Simulation summary

hexagonal cobalt(II) selenide (space group P63/mmc, #194), lattice fixed to that of CrSe; PBEsol; mean nearest-neighbour (NN) spacing 2.568 Å; average distance from the Co site to its 8 nearest neighbors 2.649 Å
one-dimensional long-period superstructure PdCu3 (space group P4/mmm, #123), shear strain of +1.8% between the [001] and [100] directions; PBEsol; mean nearest-neighbour (NN) spacing 2.557 Å; shortest Cu–neighbor distance in the first coordination shell 2.551 Å; maximum distance from Cu to its first-shell neighbors 2.611 Å
NdLaCl4, isolated sheet; PBEsol; mean nearest-neighbour (NN) spacing 2.949 Å; thickness between the outermost atoms 3.177 Å; cell length a 3.509 Å; b 7.045 Å; average distance from the Cl site to its 9 nearest neighbors 3.227 Å
Rb5AuSb2 (space group R-3m), on the lattice of K5AuSb2; PBE; mean nearest-neighbour (NN) spacing 3.253 Å; mean first-shell distance ⟨R⟩ for the Rb site 3.870 Å
orthorhombic MnFeCo2Ni4 (space group Pmm2, #25), shear strain of +4.5% between the [010] and [001] directions; PBEsol; mean nearest-neighbour (NN) spacing 2.405 Å; shortest Mn–neighbor distance in the first coordination shell 2.417 Å; maximum distance from Mn to its first-shell neighbors 2.551 Å
GeSSe, isolated sheet; PBEsol; mean nearest-neighbour (NN) spacing 2.464 Å; thickness between the outermost atoms 2.908 Å; cell length a 3.477 Å; average distance from the Ge site to its 6 nearest neighbors 2.480 Å
Sc2PCl2I, isolated sheet, -1.5% in-plane biaxial strain; PBEsol; mean nearest-neighbour (NN) spacing 2.567 Å; thickness between the outermost atoms 8.788 Å; shortest Cl–neighbor distance in the first coordination shell 2.504 Å; maximum distance from Cl to its first-shell neighbors 2.509 Å
Bi2InSbTe6, isolated sheet, +1% in-plane biaxial strain; PBE; mean nearest-neighbour (NN) spacing 3.047 Å; thickness between the outermost atoms 7.373 Å; shortest Sb–neighbor distance in the first coordination shell 2.966 Å; maximum distance from Sb to its first-shell neighbors 3.257 Å
δ-Pd2Al3, (11-20) biaxial strain, ε∥ = +3%, ε⊥ = 0; PBEsol; mean nearest-neighbour (NN) spacing 2.591 Å; shortest Pd–neighbor distance in the first coordination shell 2.582 Å; maximum distance from Pd to its first-shell neighbors 3.003 Å
trigonal GeBi3SbTe7 (space group P3m1, #156), (0001) biaxial strain, ε∥ = -2.25%, ε⊥ = 0; rVV10; mean nearest-neighbour (NN) spacing 3.077 Å; shortest Ge–neighbor distance in the first coordination shell 3.020 Å; maximum distance from Ge to its first-shell neighbors 3.029 Å
TiSi (space group Cmmm), +2.4% biaxial strain in the (100) plane, other dimensions held; PBEsol; mean nearest-neighbour (NN) spacing 2.650 Å; shortest Si–neighbor distance in the first coordination shell 2.650 Å; maximum distance from Si to its first-shell neighbors 2.867 Å
rhombohedral ordered Mg0.5Zn0.5O (space group R3m, #160), (0001) biaxial strain, ε∥ = +1.6%, ε⊥ = 0; PBEsol; mean nearest-neighbour (NN) spacing 1.988 Å; shortest O–neighbor distance in the first coordination shell 1.985 Å; maximum distance from O to its first-shell neighbors 2.008 Å
orthorhombic Ag2CuSn (space group Pmn21, #31), (001) biaxial strain, ε∥ = -3.6%, ε⊥ = 0; PBEsol; mean nearest-neighbour (NN) spacing 2.737 Å; shortest Cu–neighbor distance in the first coordination shell 2.746 Å; maximum distance from Cu to its first-shell neighbors 2.925 Å
orthorhombic ordered LiAgSnSb1.5As0.5 (space group Fmm2, #42), (100) biaxial strain, ε∥ = -2.4%, ε⊥ = 0; PBE; mean nearest-neighbour (NN) spacing 2.678 Å; shortest Li–neighbor distance in the first coordination shell 2.722 Å; maximum distance from Li to its first-shell neighbors 3.336 Å
β-copper pyrophosphate (space group C2/m, #12), lattice fixed to that of Mn2P2O7; PBE; mean nearest-neighbour (NN) spacing 1.662 Å; average distance from the Cu site to its 6 nearest neighbors 2.221 Å
monoclinic HfSnO4 (space group P21/m, #11), lattice fixed to that of HfTiO4; PBEsol; mean nearest-neighbour (NN) spacing 2.034 Å; average distance from the Sn site to its 5 nearest neighbors 2.055 Å
trigonal HfTaMoC3 (space group P3m1, #156), shear strain of +1.5% between the [1-100] and [11-20] directions; r2SCAN; mean nearest-neighbour (NN) spacing 2.216 Å; shortest Hf–neighbor distance in the first coordination shell 2.252 Å; maximum distance from Hf to its first-shell neighbors 2.308 Å
Ti2CSn MAX phase, shear strain of +2.25% between the [0001] and [1-100] directions; r2SCAN; mean nearest-neighbour (NN) spacing 2.330 Å; shortest Sn–neighbor distance in the first coordination shell 2.913 Å; maximum distance from Sn to its first-shell neighbors 3.170 Å
rhombohedral ordered Ta0.2Nb0.8C (space group R-3m, #166), shear strain of +2.25% between the [11-20] and [0001] directions; PBE; mean nearest-neighbour (NN) spacing 2.217 Å; shortest C–neighbor distance in the first coordination shell 2.213 Å; maximum distance from C to its first-shell neighbors 2.276 Å
monoclinic ordered Sn0.0625Si0.4375Ge0.5 (space group Pm, #6), (100) biaxial strain, ε∥ = +2%, ε⊥ = 0; PBEsol; mean nearest-neighbour (NN) spacing 2.433 Å; shortest Si–neighbor distance in the first coordination shell 2.375 Å; maximum distance from Si to its first-shell neighbors 2.487 Å
tetragonal TlGaSb2 (space group P4/mmm, #123), lattice fixed to that of TlGaBi2; PBEsol; mean nearest-neighbour (NN) spacing 3.164 Å; average distance from the Sb site to its 13 nearest neighbors 3.398 Å
trigonal Bi7AsSe4 (space group P3m1, #156), shear strain of +1.5% between the [1-100] and [0001] directions; PBE+D3(BJ); mean nearest-neighbour (NN) spacing 2.969 Å; shortest Se–neighbor distance in the first coordination shell 2.915 Å; maximum distance from Se to its first-shell neighbors 3.274 Å
monoclinic GaAl5P3As3 (space group Cm, #8), lattice fixed to that of InAl5P3As3; PBE; mean nearest-neighbour (NN) spacing 2.440 Å; average distance from the Ga site to its 4 nearest neighbors 2.483 Å
tetragonal titanium hydride (space group I4/mmm, #139), lattice fixed to that of ZrH2; PBEsol; mean nearest-neighbour (NN) spacing 2.065 Å; average distance from the Ti site to its 8 nearest neighbors 2.065 Å
Ga2PAs (space group Pmn21), on the lattice of In2PAs; r2SCAN; mean nearest-neighbour (NN) spacing 2.563 Å; average distance from the Ga site to its 4 nearest neighbors 2.601 Å
monoclinic Pt2CuAl5 (space group Pm, #6), (010) biaxial strain, ε∥ = +3%, ε⊥ = 0; r2SCAN; mean nearest-neighbour (NN) spacing 2.618 Å; shortest Cu–neighbor distance in the first coordination shell 2.673 Å; maximum distance from Cu to its first-shell neighbors 3.018 Å
orthorhombic K2BaSi4 (space group Ima2, #46), under uniaxial strain of +2.4% in the [010] direction, other dimensions fixed; PBE; mean nearest-neighbour (NN) spacing 2.819 Å; shortest Si–neighbor distance in the first coordination shell 2.409 Å; maximum distance from Si to its first-shell neighbors 2.471 Å
hexagonal ordered CoTiSi0.5Ge0.5 (space group P-6m2, #187), lattice fixed to that of Co2Ni2SiGe; PBEsol; mean nearest-neighbour (NN) spacing 2.309 Å; average distance from the Ti site to its 11 nearest neighbors 2.464 Å
MnNiAlSn (space group F-43m), on the lattice of MnNiGaSn; PBE; mean nearest-neighbour (NN) spacing 2.761 Å; average distance from the Al site to its 8 nearest neighbors 2.761 Å
rhombohedral PbTiCl6 (space group R3, #146), (0001) biaxial strain, ε∥ = +3%, ε⊥ = 0; rev-vdW-DF2; mean nearest-neighbour (NN) spacing 2.423 Å; shortest Cl–neighbor distance in the first coordination shell 2.334 Å; maximum distance from Cl to its first-shell neighbors 2.398 Å
As2Br2ClI3, sheet; PBE; mean nearest-neighbour (NN) spacing 2.685 Å; thickness between the outermost atoms 3.518 Å; cell length a 7.045 Å; b 12.05 Å; average distance from the As site to its 6 nearest neighbors 2.768 Å
trigonal Ba2NF (space group P-3m1, #164), (0001) biaxial strain, ε∥ = +4.5%, ε⊥ = 0; PBE; mean nearest-neighbour (NN) spacing 2.875 Å; shortest F–neighbor distance in the first coordination shell 3.064 Å; maximum distance from F to its first-shell neighbors 3.064 Å